DFT results

| Compound | System | Theory | Remark | log10 of the site-normalized net reaction rate in s⁻¹ at 150 °C, with competing channels neglected | log10 of the site-normalized net reaction rate in s⁻¹ at 250 °C, with competing channels neglected | log10 of the site-normalized net reaction rate in s⁻¹ at 350 °C, with competing channels neglected |
|---|---|---|---|---|---|---|
| OH-terminated amorphous SiO2 (4.1 OH nm⁻²) | reaction O-H* + HfCp(NMe2)3 → O-Hf(C5H5)(NMe2)2* + HNMe2 (HfCp(NMe2)3 = (cyclopentadienyl)tris(dimethylamido)hafnium) at a full inhibitor layer of butyl(dimethylamino)dimethylsilane (bound by SiMe2(nBu)(NMe2) + H* → SiC6H15* + C2H7N; 2.1 per nm²), 1.45 nm² supercell, gas pressure 10 Pa | transition-state theory on rev-vdW-DF2//r2SCAN+rVV10 | not checked against measurements; a spectator ligand has slipped on or left its metal; an unconfirmed saddle; one patch of a glass that a learned potential made; the separated products may be too high; the slab has a lower form; with estimated vibrations | -9.9 | -8.8 | -8.0 |